Calculated properties

Within DFT-PBEsol, Ti_Hf (next to 9 Au and 1 Pd) in Au₃PdHf₂ (P4mm, no. 99) (substitution level 1/8) is found to have a DOS near EF (about ±0.4 eV) of 0.364 states/eV per atom. BiSr₈Sb₅ (I4̄, no. 82) was studied in DFT (r2SCAN), where its DOS near EF (about ±0.4 eV) equals 0.735 states/eV per atom. Within HSEsol, Ca_Pt (q = 0) (4-fold site) in Pt₃RhCa₂Si₄ (P4̄m2, no. 115) (40-atom simulation cell) is found to have a DOS near EF (about ±0.4 eV) of 0.318 states/eV per atom. Within TASK, Ruᵢ (q = 0) in Ir₃RuCa₂Si₄ (P4̄m2, no. 115) (40-atom simulation cell) is found to have a DOS near EF (about ±0.4 eV) of 0.350 states/eV per atom. Within r²SCAN+SOC, GaZn₂Ag₉ (P4/mmm, no. 123) is found to have a DOS near EF (about ±0.4 eV) of 0.281 states/eV per atom. S_Se (site 4 of 7) in W₃NbSe₇Te (P3m1, no. 156) (substitution level 1/21) was studied in GFN1-xTB (tight binding), where its DOS near EF (about ±0.4 eV) equals 0.366 states/eV per atom. Pd substituting for Ag in Zr3Ag (Pm-3n) (12.5% Pd) was studied in vdW-DF2, where its DOS near EF (about ±0.4 eV) equals 1.291 states/eV per atom. Within vdW-DF2, Se_Te (site 3 of 3) in V₂Mo₂S₅Te₃ (Cm, no. 8) (substitution level 1/6) is found to have a DOS near EF (about ±0.4 eV) of 0.573 states/eV per atom. Within hybrid DFT (HSE06), S_C in V₃C (Cmcm, no. 63) (substitution level 1/6) is found to have a DOS near EF (about ±0.4 eV) of 0.322 states/eV per atom. Within DFT-PBEsol, V_Mo (q = 0) (site 3 of 3) in Mo₇Ti (R3̄m, no. 166) (32-atom simulation cell) is found to have a DOS near EF (about ±0.4 eV) of 0.685 states/eV per atom. Within vdW-DF3-opt2, Pd substituting for Co in MgY2CoC (P4/mmm) (16.7% Pd) is found to have a DOS near EF (about ±0.4 eV) of 0.625 states/eV per atom. Within r²SCAN+rVV10, Ir₅CrSc₂B₂ (P4/mbm, no. 127) is found to have a DOS near EF (about ±0.4 eV) of 0.340 states/eV per atom, an electron spin polarization in an energy window around EF of 65.73 % and a highest spin magnetic moment among all atomic sites of 2.780 μB. I_S (4-fold site) in Co₂BaS₃ (Cmcm, no. 63) (substitution level 1/12) was studied in DFT-PBEsol, where its DOS near EF (about ±0.4 eV) equals 0.792 states/eV per atom, its electron spin polarization in an energy window around EF equals -2.06 %, its total spin magnetic moment of the cell equals 8.362 μB and its highest spin magnetic moment among all atomic sites equals 1.117 μB. Zrᵢ (q = 0) in Rh₃TiZr₂ (Immm, no. 71) (36-atom simulation cell) was studied in r²SCAN+rVV10, where its DOS near EF (about ±0.4 eV) equals 0.578 states/eV per atom. Within DFT (LDA), Al_V (site 1 of 2) in V₂WTaS₈ (Pmm2, no. 25) (substitution level 1/4) is found to have a DOS near EF (about ±0.4 eV) of 0.572 states/eV per atom and a highest spin magnetic moment among all atomic sites of 0.000 μB. Bi_Sb in In₂AgAu₇Sb₂ (I4/mmm, no. 139) (substitution level 1/4) was studied in SOGGA11, where its DOS near EF (about ±0.4 eV) equals 0.392 states/eV per atom.